Calculated properties

A neutral missing Cu atom in Na2CuP (Cmcm) (in the copper-rich limit) was studied in r2SCAN, where its E_f equals 1.50 eV.

A neutral missing N atom in Ca4Al2N (Cmmm) (in the nitrogen-rich limit) was studied in r2SCAN, where its E_f equals 3.17 eV.

A neutral missing Cu atom in chalcopyrite CuGaS2 (in the copper-rich limit) was studied in r²SCAN+rVV10, where its E_f equals 0.60 eV.

A neutral missing Cd atom in ordered Mg0.4Cd0.2Zn0.4S (I-4m2) (in the cadmium-rich limit) was studied in r2SCAN, where its E_f equals 4.62 eV.

A neutral Se vacancy in Cs3GeSe3 (C2/c) (Se-rich) was studied in r²SCAN+rVV10, where its E_f equals 2.10 eV.

Within r²SCAN+rVV10, a neutral missing Te atom in Cu2MgSiTe4 (I-4) (in the tellurium-rich limit) is found to have an E_f of 2.45 eV.

A neutral N vacancy in ErNbN2 (Pnma) (N-rich) was studied in r2SCAN, where its E_f equals 3.31 eV.

Within r²SCAN+rVV10, a neutral missing Te atom in Bi3SbTe6 (P2_1/m) (in the tellurium-rich limit) is found to have an E_f of 1.35 eV.

A neutral missing O atom in rutile IrO2 (in the oxygen-rich limit) was studied in r2SCAN, where its E_f equals 3.74 eV.

Within r2SCAN, a neutral missing N atom in Zn3CrN4 (Pmn2_1) (in the nitrogen-rich limit) is found to have an E_f of 1.91 eV.

A neutral missing N atom in HgThN (P2_1/m) (in the nitrogen-rich limit) was studied in r2SCAN, where its E_f equals 3.44 eV.

Within r²SCAN+rVV10, a neutral missing Zn atom in ordered ZnTe0.5Se0.5 (I-42d) (in the zinc-rich limit) is found to have an E_f of 2.92 eV.

Within r2SCAN, a neutral missing Be atom in clinobarylite (BaBe2Si2O7) (in the beryllium-rich limit) is found to have an E_f of 9.95 eV.

Within r2SCAN, a neutral O vacancy in TlSmW2O8 (C2/m) (O-rich) is found to have an E_f of 5.00 eV.

A neutral missing Zn atom in CaAu4Zn2 (I4/mmm) (in the zinc-rich limit) was studied in r2SCAN, where its E_f equals 1.00 eV.

Within r2SCAN, a neutral missing N atom in BaZrN2 (P4/nmm) (in the nitrogen-rich limit) is found to have an E_f of 3.23 eV.

A neutral Zn vacancy in Y3Au4Zn2 (Amm2) (Zn-rich) was studied in r2SCAN, where its E_f equals 1.36 eV.

Within r2SCAN, a neutral missing Cu atom in CuAlOSe (P2_1/c) (in the copper-rich limit) is found to have an E_f of 0.11 eV.

A neutral missing Cu atom in CuPtS2 (Pmna) (in the copper-rich limit) was studied in r2SCAN, where its E_f equals 1.26 eV.

Within r2SCAN, a neutral missing Zn atom in CuZn2InSe4 (I-42m) (in the zinc-rich limit) is found to have an E_f of 2.26 eV.

Within r2SCAN, a neutral missing Pt atom in TbPt2In (Pnma) (in the platinum-rich limit) is found to have an E_f of 1.80 eV.

A neutral missing Bi atom in Cs2Au3Bi5 (Ibam) (in the bismuth-rich limit) was studied in r²SCAN+rVV10, where its E_f equals 0.45 eV.

A neutral missing Se atom in InSbSe (P-3m1) (in the selenium-rich limit) was studied in r²SCAN+rVV10, where its E_f equals 2.65 eV.

Within r2SCAN, a neutral missing Nb atom in NbIrGe (Pnma) (in the niobium-rich limit) is found to have an E_f of 2.42 eV.